DFT results

- MoS3SeSn [C2/m, #12]: HSE06 average DOS within approximately ±0.4 eV of the Fermi level 0.365 states/eV per atom
- PdSiZr [P-6m2, #187]: HSE06 average DOS within approximately ±0.4 eV of the Fermi level 0.353 states/eV per atom, Hill-averaged shear modulus G_H 74.21 GPa, Hill-averaged Young's modulus 193.6 GPa, elastic stiffness coefficient c11 301.7 GPa, elastic stiffness coefficient c12 127.0 GPa, elastic stiffness coefficient c13 127.5 GPa
- N6TaTi5 [P-3m1, #164]: PBEsol average DOS within approximately ±0.4 eV of the Fermi level 0.421 states/eV per atom
- AgAuBaGeSn [C2, #5]: HISS+SOC average DOS within approximately ±0.4 eV of the Fermi level 0.315 states/eV per atom